compound  case  theory  remark  result
amorphous oxide of In and Ga in the atomic ratio 1:1  In atom (bonded to 5 O at 2.04 to 2.16 Å) (the higher in coupling of 2 such), quenched sample no. 4, free of defects  r2SCAN with semicore states  such values missed their lab check, which had only other elements; a learned potential made the glass  ¹¹⁵In NQCC (C_Q) 205 MHz
single gas-phase pair of neutral C and Ni atoms  lowest potential curve found, separated-atom asymptote set to zero  scalar-relativistic PBE0  not checked against measurements  interaction energy ΔE_int at 0.1 Å 11826.3 eV; interaction energy ΔE_int at 0.125 Å 8220.2 eV; interaction energy ΔE_int at 0.15 Å 5964.3 eV; interaction energy ΔE_int at 0.2 Å 3389.2 eV; interaction energy ΔE_int at 0.25 Å 2080.8 eV; interaction energy ΔE_int at 0.3 Å 1365.0 eV